DFT results

B1 Mn3 Si1 in Pm-3m was studied in r²SCAN, where its formation energy from the elements equals -0.03 eV atom⁻¹.
barium manganese osmium oxide (Ba5Mn3Os2O15) in R-3m was studied in r²SCAN+U, where its formation energy from the elements equals -2.38 eV atom⁻¹.
copper cobalt oxide (Cu2Co3O5) in P3m1 was studied in r²SCAN+U, where its formation energy from the elements equals -1.05 eV atom⁻¹.
Within r²SCAN, CdZn4O5 in Pmn21 is found to have a formation energy from the elements of -1.54 eV atom⁻¹.
titanium tungsten oxide (TiW2O6) in P2_1/c was studied in r²SCAN+U, where its formation energy from the elements equals -2.42 eV atom⁻¹.
Mn3BN in Cmcm was studied in r²SCAN, where its formation energy from the elements equals -0.40 eV atom⁻¹.
Cs3Na2Al3TiF18 in Cm was studied in r²SCAN, where its formation energy from the elements equals -3.59 eV atom⁻¹.
Within r²SCAN, Mn4FeGe in Cmmm is found to have a formation energy from the elements of -0.08 eV atom⁻¹.
lanthanum tin oxide (La2SnO5) in P-3m1 was studied in r²SCAN+rVV10, where its formation energy from the elements equals -3.02 eV atom⁻¹.
iron aluminum germanide (Fe6Al9Ge) in P4mm was studied in PBEsol, where its formation energy from the elements equals -0.34 eV atom⁻¹.
ZrCr2 in I41/amd was studied in r²SCAN, where its formation energy from the elements equals 0.12 eV atom⁻¹.
manganese cobalt boride (MnCoB4) in Pmn2_1 was studied in r²SCAN, where its formation energy from the elements equals -0.17 eV atom⁻¹.
Li2 P3 S1 Sc3 in R3m was studied in r²SCAN, where its formation energy from the elements equals -1.58 eV atom⁻¹.
Cd3 P2 S2 Sn1 in P3m1 was studied in r²SCAN+rVV10, where its formation energy from the elements equals -0.27 eV atom⁻¹.
iron cobalt nitride (Fe3CoN) in Pm-3m was studied in r²SCAN, where its formation energy from the elements equals -0.02 eV atom⁻¹.
sodium yttrium double carbonate in Pmc2_1 was studied in HSE06, where its formation energy from the elements equals -2.19 eV atom⁻¹.
Within r²SCAN+rVV10, Hf1 P1 S6 Sb1 in P2_1 is found to have a formation energy from the elements of -0.79 eV atom⁻¹.
Ca1 Mn1 O4 Se1 in P1 was studied in r²SCAN+U, where its formation energy from the elements equals -1.98 eV atom⁻¹.
Within r²SCAN+rVV10, Ir1 Sb1 Sc1 Te5 in R3m is found to have a formation energy from the elements of -0.56 eV atom⁻¹.
Within r²SCAN, vanadium chromium silicide (V2Cr3Si) in P-3m1 is found to have a formation energy from the elements of -0.23 eV atom⁻¹.
strontium hafnium rhenium oxide (Sr2HfReO6) in Fm-3m was studied in r²SCAN, where its formation energy from the elements equals -2.96 eV atom⁻¹.
Within r²SCAN, CaMnTiN3 in Imm2 is found to have a formation energy from the elements of -1.28 eV atom⁻¹.
MgFeTe3 in P21 (no spin) was studied in r²SCAN+rVV10, where its formation energy from the elements equals -0.37 eV atom⁻¹.
Within r²SCAN+rVV10, Ni(NH2SO3)2·4H2O in P-1 is found to have a formation energy from the elements of -1.03 eV atom⁻¹.
Within r²SCAN+rVV10, copper indium telluride (CuIn3Te5) in Cc is found to have a formation energy from the elements of -0.37 eV atom⁻¹.
Within r²SCAN, the Ti-Ga-Sn compound TiGaSn in P4/mmm is found to have a formation energy from the elements of -0.29 eV atom⁻¹.
Within r²SCAN, the Co-Rh-Ga compound Co2RhGa4 in I4/mmm is found to have a formation energy from the elements of -0.30 eV atom⁻¹.
Within r²SCAN+rVV10, Ba1 S2 Se2 Ta2 in Pmm2 is found to have a formation energy from the elements of -1.48 eV atom⁻¹.
scandium iridium boride (Sc6Ir2B) in P4_2/mmc was studied in r²SCAN, where its formation energy from the elements equals -0.67 eV atom⁻¹.
Ag2Mg2SiO5 in P21/m was studied in r²SCAN, where its formation energy from the elements equals -2.12 eV atom⁻¹.
Be6 N1 P3 in P-1 was studied in r²SCAN, where its formation energy from the elements equals -0.41 eV atom⁻¹.
N5 Na3 Si3 in P-1 was studied in HSE06, where its formation energy from the elements equals -0.84 eV atom⁻¹.